According to an independent-particle absorption spectrum (r2SCAN+rVV10, shifted to HSE06's gap), LaAlS3 (space group Pnma, No. 62) (gap: HSE06, wavelength: 589, thickness: 500) has a calculated optical absorption edge minus bandgap of 1.14 eV, a n(589 nm) of 2.85 and a birefringence Δn at 589 nm of 0.047.
At the an independent-particle absorption spectrum (r2SCAN, shifted to HSE06's gap) level, TlAg15Ga16Se24S8 (space group P1, No. 1) (gap: HSE06, wavelength: 589, thickness: 500) shows a calculated optical absorption edge minus bandgap of 0.29 eV, a n(589 nm) of 2.97 and a birefringence Δn at 589 nm of 0.180.
At the an independent-particle absorption spectrum (r2SCAN, shifted to HSE06's gap) level, stannite CuZn2GaSe4 (space group I-42m) (gap: HSE06, wavelength: 589, thickness: 500) shows a calculated optical absorption edge minus bandgap of 0.08 eV, a n(589 nm) of 2.89 and a birefringence Δn at 589 nm of 0.067.
At the an independent-particle absorption spectrum (r2SCAN+rVV10, shifted to HSE06's gap) level, MgMnTe2 (space group P-4m2, No. 115) (gap: HSE06, wavelength: 589, thickness: 500) shows a calculated optical absorption edge minus bandgap of 0.05 eV, a n(589 nm) of 2.54 and a birefringence Δn at 589 nm of 0.044.
According to an independent-particle absorption spectrum (r2SCAN, shifted to HSE06's gap), Pr3Re2O9 (space group P-1, No. 2) (gap: HSE06, wavelength: 589, thickness: 500) (remark: 4f levels left out) has a calculated optical absorption edge minus bandgap of 0.11 eV, a n(589 nm) of 2.59 and a birefringence Δn at 589 nm of 0.603.
According to an independent-particle absorption spectrum (r2SCAN, shifted to HSE06's gap), chalcopyrite BeSnAs2 (gap: HSE06, wavelength: 589, thickness: 500) has a calculated optical absorption edge minus bandgap of 0.72 eV, a n(589 nm) of 3.91 and a birefringence Δn at 589 nm of 0.228.
At the an independent-particle absorption spectrum (r2SCAN, shifted to HSE06's gap) level, Na2ZnNb(PO4)3 (space group Cc, No. 9) (gap: HSE06, wavelength: 589, thickness: 500) shows a calculated optical absorption edge minus bandgap of 0.10 eV, a n(589 nm) of 1.76 and a birefringence Δn at 589 nm of 0.016.
According to an independent-particle absorption spectrum (r2SCAN, shifted to HSE06's gap), PtGeS (space group Pca21, No. 29) (gap: HSE06, wavelength: 589, thickness: 500) has a calculated optical absorption edge minus bandgap of 0.59 eV, a n(589 nm) of 5.04 and a birefringence Δn at 589 nm of 0.192.
According to an independent-particle absorption spectrum (r2SCAN, shifted to HSE06's gap), Ag2In2SeS3 (space group C2, No. 5) (gap: HSE06, wavelength: 589, thickness: 500) has a calculated optical absorption edge minus bandgap of 0.11 eV, a n(589 nm) of 2.71 and a birefringence Δn at 589 nm of 0.127.
At the an independent-particle absorption spectrum (r2SCAN, shifted to HSE06's gap) level, MgCd4Se5 (space group I-4, No. 82) (gap: HSE06, wavelength: 589, thickness: 500) shows a calculated optical absorption edge minus bandgap of 0.02 eV, a n(589 nm) of 2.66 and a birefringence Δn at 589 nm of 0.002.
At the an independent-particle absorption spectrum (r2SCAN, shifted to HSE06's gap) level, CdSb2Se4 (space group C2/m) (gap: HSE06, wavelength: 589, thickness: 500) shows a calculated optical absorption edge minus bandgap of 0.27 eV, a n(589 nm) of 4.38 and a birefringence Δn at 589 nm of 1.029.
According to an independent-particle absorption spectrum (r2SCAN, shifted to HSE06's gap), α-GaGeTe (gap: HSE06, wavelength: 589, thickness: 500) has a calculated optical absorption edge minus bandgap of 0.52 eV, a n(589 nm) of 3.55 and a birefringence Δn at 589 nm of 0.040.
At the an independent-particle absorption spectrum (r2SCAN, shifted to HSE06's gap) level, Mg3NF3 (space group Pm-3m) (gap: HSE06, wavelength: 589, thickness: 500) shows a calculated optical absorption edge minus bandgap of 0.01 eV, a n(589 nm) of 1.61 and a birefringence Δn at 589 nm of 0.000.
At the an independent-particle absorption spectrum (r2SCAN+U, shifted to HSE06's gap) level, Cs2NiO2 (space group I4/mmm, No. 139) (gap: HSE06, wavelength: 589, thickness: 500) shows a calculated optical absorption edge minus bandgap of 0.03 eV, a n(589 nm) of 1.80 and a birefringence Δn at 589 nm of 0.269.
At the an independent-particle absorption spectrum (r2SCAN, shifted to HSE06's gap) level, Sc4Ti3O12 (space group P-1) (gap: HSE06, wavelength: 589, thickness: 500) shows a calculated optical absorption edge minus bandgap of 0.10 eV, a n(589 nm) of 2.25 and a birefringence Δn at 589 nm of 0.081.
At the an independent-particle absorption spectrum (r2SCAN, shifted to HSE06's gap) level, BaCuScS3 (space group Cmcm, No. 63) (gap: HSE06, wavelength: 589, thickness: 500) shows a calculated optical absorption edge minus bandgap of 0.69 eV, a n(589 nm) of 2.77 and a birefringence Δn at 589 nm of 0.188.
At the an independent-particle absorption spectrum (r2SCAN, shifted to HSE06's gap) level, InNbO3 (space group R-3, No. 148) (gap: HSE06, wavelength: 589, thickness: 500) shows a calculated optical absorption edge minus bandgap of 0.67 eV, a n(589 nm) of 2.70 and a birefringence Δn at 589 nm of 0.170.
At the an independent-particle absorption spectrum (r2SCAN, shifted to HSE06's gap) level, CdZnTe2 (space group I-42d) (gap: HSE06, wavelength: 589, thickness: 500) shows a calculated optical absorption edge minus bandgap of 0.04 eV, a n(589 nm) of 3.07 and a birefringence Δn at 589 nm of 0.022.
According to an independent-particle absorption spectrum (r2SCAN+U, shifted to HSE06's gap), LaNiB3O7 (space group Cmme, No. 67) (gap: HSE06, wavelength: 589, thickness: 500) has a calculated optical absorption edge minus bandgap of 0.16 eV, a n(589 nm) of 1.87 and a birefringence Δn at 589 nm of 0.027.
At the an independent-particle absorption spectrum (r2SCAN, shifted to HSE06's gap) level, Zn2GaO2N (space group P63mc, No. 186) (gap: HSE06, wavelength: 589, thickness: 500) shows a calculated optical absorption edge minus bandgap of 0.02 eV, a n(589 nm) of 2.16 and a birefringence Δn at 589 nm of 0.006.
At the r2SCAN+U level, Ba8Cr7SbF40 (space group P1, No. 1) (gap: own, wavelength: 589, thickness: 500) shows a calculated optical absorption edge minus bandgap of 0.18 eV, a calculated Kane energy parameter of the lowest vertical band-to-band transition of 0.00 eV, a n(589 nm) of 1.66 and a birefringence Δn at 589 nm of 0.025.